First-principles data

At the r²SCAN+rVV10 level, Al0.67Sc0.33N:Mg,Si (4.17 and 4.17 cat%, respectively), layered hexagonal structure with the layers fixed flat (zero stress, one Al28Sc16Si2Mg2N48 special quasirandom structure (SQS)) shows a mean Bader charge of Al of 2.51 e, a mean Bader charge of Sc of 1.88 e, a mean Bader charge of Si of 3.10 e, a mean Bader charge of Mg of 1.70 e and a mean Bader charge of N of -2.29 e.

According to r²SCAN+rVV10, the band of the Ge-H stretch of GeH bonded to three Si (one mode per cell) at the reacting site before the step Si-H* + Hf(NEtMe)4 → Si-Hf(NEtMe)3* + HNEtMe on Si0.5Ge0.5(100)-(2×1), with one H on each dimer atom (1.2 nm² cell) (remark: one random arrangement of the alloy) has a harmonic wavenumber of 2067 cm-1, an anharmonic wavenumber (Morse estimate) of 1985 cm-1 and a harmonic wavenumber with D in place of H of 1471 cm-1.

According to r²SCAN+rVV10, the band of the rock of CH3 bonded to C (mixed with the bend of CH bonded to two C and Hf; the higher in wavenumber of 2 such; 2 modes per cell) at the reacting site after the step Si-H* + Hf(MeCp)2Me(OMe) → Si-Hf(MeCp)2(OMe)* + CH4 on H-terminated Si(100)-(2×1) (one H per dimer atom) (simulation cell of 1.2 nm²) (remark: not checked against measurements; the product may have lower forms) has an infrared intensity (per cell, field normal to the surface) of 5.4 km/mol.

At the HSE06 (partly with r²SCAN force constants) + T-matrix and Boltzmann transport level, a Mn-on-In substitution in bixbyite indium sesquioxide (C2 In site, charge state +1, 3 unpaired electrons, phonon scattering by free carriers neglected, 1e20 cm⁻³ defects) (remark: the same calculation in r2SCAN missed its lab check on dopants that give free carriers; the defect's scattering is probably a little low; leaves out scattering by the defect's spin or reorientation) shows a lattice thermal conductivity at 300 K (free paths limited by boundaries to 20 nm) of 3.53 W/(m K), a lattice thermal conductivity at 300 K (free paths limited by boundaries to 100 nm) of 5.75 W/(m K) and a lattice thermal conductivity at 300 K (free paths limited by boundaries to 1000 nm) of 9.54 W/(m K).

At the HSE06 on r²SCAN geometries level, an O atom (bonded to 2 Ga and 1 Zn; 2.95 Å from the defect) at an O vacancy with one H 2.1 Å away (charge -1; as H on metal; the missing O was bonded to 1 Ga and 2 Zn; the metals nearest to the vacant site are Ga at 1.4 Å, Zn at 1.7 Å, Zn at 1.7 Å, Zn at 2.9 Å and Ga at 3.2 Å) in amorphous Ga-Zn oxide (Ga:Zn = 1:5) (remark: such values missed their lab check; a learned potential made the glass; metals trap two of the electrons, and in HSE06 such forms are almost never as stable as charge +1; the sign means little, as η is near 1) shows a quadrupole coupling C_Q of ¹⁷O of 4.03 MHz.

At the transition-state theory on PBEsol with r²SCAN+rVV10's prefactor level, a single Pd adatom on monolayer 1T-SnS2 (remark: the same calculation in r2SCAN+rVV10 missed its lab check on barriers) shows a rate per path of hopping in the easiest direction (25 °C) of 0.0019 s⁻¹, a rate per path of hopping in the easiest direction (100 °C) of 2.7 s⁻¹, a rate per path of hopping in the easiest direction (250 °C) of 10000 s⁻¹ and a rate per path of hopping in the easiest direction (400 °C) of 1e+06 s⁻¹.

According to r²SCAN+rVV10, the reaction CBr4(g) → CBr3* + Br* (dissociative adsorption; CBr3 goes to the In atom and Br to the N atom) at two bonded surface atoms (bare In and bare N) on clean (10-10)-oriented InN surface (surface supercell of 1.61 nm²) (remark: not checked against measurements) has an adsorption energy before reaction (negative if bound) of -1.29 eV and a reaction energy (from the separated reactants to the product) of -2.04 eV.

According to r2SCAN, an O atom (bonded to 4 Zn; 2.98 Å from the defect) at an O vacancy with one H 4.4 Å away (charge -1; as H on metal; the missing O was bonded to 2 In and 2 Zn; the metals nearest to the vacant site are In at 1.8 Å, In at 2.0 Å, Zn at 2.2 Å, Zn at 3.2 Å and In at 3.5 Å) in amorphous In-Zn-O with In:Zn = 2:1 (remark: not checked against measurements; a learned potential made the glass; the structure isn't a minimum in HSE06; it may ionize in a larger cell; metals trap two of the electrons, and in HSE06 such forms are almost never as stable as charge +1; without the cell's charged background, about 0.2 eV higher per unit of positive charge; with the core hole its sign may differ) has an initial-state O 1s binding-energy shift (relative to its element's mean in the defect-free film) of 0.33 eV and an initial-state O 1s binding-energy shift (relative to the same atom without the defect) of 0.38 eV.

At the rev-vdW-DF2 level, HCOOH(ads) → COOH(ads) + H(ads) on Ru(0001) at a CH2CHCH2 precoverage of 2.9 nm⁻² (A = 1.02 nm²) shows a C-H distance in the transition state (breaking bond) of 1.39 Å, a magnitude of the transition state's imaginary frequency (rigid slab) of 466 cm-1, a net Bader charge on the adsorbate in the transition state of -0.64 e and a zero-point correction to the forward barrier of -0.12 eV.

At the rev-vdW-DF2 level, adsorbed Al(CH3) on the Al-terminated ZrAl3(110) slab in the D0₂₃ structure (remark: this method missed its lab check) shows a formation energy (against Al(s), CH4(g) and H2(g)) of 0.15 eV.

According to RPBE, the Σ3 (112) symmetric tilt grain boundary about [1-10] in CsCl-type NiAl (0 K tensile test along the boundary normal without Poisson contraction, 44-site bicrystal, smallest width 4.0 Å, boundary separation 13 Å, cutoff energy 450 eV, strain referenced to the pristine bicrystal length, tensile positive) has a normal stress (at 0% strain) of -0.3 GPa, a normal stress (at 3% strain) of 6.2 GPa, a normal stress (at 6% strain) of 11.5 GPa, a normal stress (at 9% strain) of 15.7 GPa, a normal stress (at 12% strain) of 18.6 GPa and a normal stress (at 15% strain) of 20.3 GPa.

At the r²SCAN+rVV10 on rescaled rev-vdW-DF2 geometries level, atomic P on the Sc-terminated ScSi(010) surface (axes c < a < b, 1.7 P atoms/nm², most stable site) (remark: the same calculation in rev-vdW-DF2 missed its lab check on pure metals) shows an adsorption energy (P taken from gaseous PH3 minus 3/2 H2, negative if exothermic) of -2.01 eV.

At the CCSD(T)//ωB97X-D3(BJ) level, the gas-phase dissociative ionization e⁻ + InMe2(SiCl3) → InMe2 + SiCl3⁺ + 2 e⁻ (remark: not checked against measurements) shows a thermochemical threshold energy at 0 K of 10.68 eV.

At the r2SCAN level, Mo at the Σ9 symmetric tilt grain boundary with [1-10] tilt axis and (221) habit plane in fcc Rh (most open Rh substitutional site, solute coverage 1/0.87 nm⁻²) (remark: this method missed its lab check) shows a segregation energy from a substitutional site in bulk Rh (negative if bound) of 0.08 eV.

According to G0W0@ωB97X-D3(BJ)//ωB97X-D3(BJ), gaseous InMeCl2 (name: dichloro(methyl)indium) (remark: not checked against measurements) has a binding energy of occupied level 2 (counted from the highest, with levels of like energy grouped) of 11.4 eV, a binding energy of occupied level 3 (counted from the highest, with levels of like energy grouped) of 11.8 eV, a binding energy of occupied level 4 (counted from the highest, with levels of like energy grouped) of 12.2 eV, a binding energy of occupied level 5 (counted from the highest, with levels of like energy grouped) of 12.3 eV, a binding energy of occupied level 6 (counted from the highest, with levels of like energy grouped) of 14.7 eV and a binding energy of occupied level 7 (counted from the highest, with levels of like energy grouped) of 15.0 eV.

At the r2SCAN level, a N–N defect pair (N_C–N_C) in 4H-carborundum (4H polytype, charge 0, on the C site with 4 Si at 1.89 Å and the C site with 4 Si at 1.88 to 1.90 Å, atom: N with 3 Si at 1.79 to 1.80 Å, part of the defect) shows a Bader charge of N (ground state) of -2.26 e.